Simulation summary

compound; symmetry; functional; remark; lowest q = 0 optical phonon frequency ν_opt (minus sign if imaginary) [cm^-1]
Fe1 La1; R3̄m; DFT (PBEsol); -; 37.69
Fe1 I1 O6 Sr1; P312; DFT (PBEsol); not the ground state; 108.5
KBiSSe; R3m; DFT (PBEsol); -; 70.72
Ga4 Ni1 Ti5; P4/mmm; MACE-MPA-0 (machine-learned potential); -; 61.30
CaLa4Au5; P4/mmm; PET-OMAD-S (machine-learned potential); -; 21.81
CrGe2; Pnma; PET-OMat-S (machine-learned potential); -; 104.7
Te8 V1 Zr3; R3̄m; rVV10; -; 55.65
Br5 Cs1 Rb4; I4/mmm; DFT (PBEsol); -; 17.59
B2 Ir1 Ni3; C2/m; SevenNet-l3i5 (machine-learned potential); doubtful: it relaxed to a cell whose proportions differ from the given one's by over 8%; 55.91
BaAg2Al2; I4/mmm; DFT (PBEsol); -; 74.70
Al1 Cu1 Ni2; Pmmm; DFT (PBEsol); -; 178.1
Al1 Ti5 Zn2; I4/mmm; DFT (PBEsol); -; 149.4
Ag8 Sn1; I4/mmm; DFT (PBEsol); -; 81.26
Cs1 H1 Se1; R3m; PET-OMat-S (machine-learned potential); -; 48.86
CoPd2; I4/mmm; MACE-MPA-0 (machine-learned potential); -; 113.1
Cu1 Gd1 Ge1; P6₃/mmc; DFT (r2SCAN); -; 41.12
Ge4 Se1 Te3; P2/c; PET-OMat-S (machine-learned potential); -; -87.59
Mg2La2Sb2N; I4/mmm; PET-OMAD-S (machine-learned potential); -; 62.84
C1 Fe2 Si2 Zr2; C2/m; PET-OMat-S (machine-learned potential); -; 192.4
As2 Pd7 Zr1; I4/mmm; DFT (PBEsol); -; 73.78
Ca2SnTe3; P-3m1; PET-OMat-S (machine-learned potential); -; 53.24
In1 Ru4 Sc5; P4/mmm; DFT (PBEsol); -; 49.98
B2 Hf2 Mn1; P4/mbm; DFT (r2SCAN); -; 90.30
Ba1 Bi1 Hg1 Rb1; F4̄3m; MACE-MPA-0+D3(BJ) (machine-learned potential); -; 36.43